{"compound": "LuAuPd4", "space_group": "F-43m", "method": "r2SCAN", "DOS within ~0.2 eV of E_F [states/eV per atom]": 0.565, "polycrystalline shear modulus in the Voigt-Reuss-Hill approximation [GPa]": 58.03, "VRH-averaged elastic modulus E [GPa]": 154.8, "elastic stiffness constant C11 [GPa]": 220.1, "elastic stiffness constant C12 [GPa]": 122.1, "elastic stiffness constant C44 [GPa]": 64.97}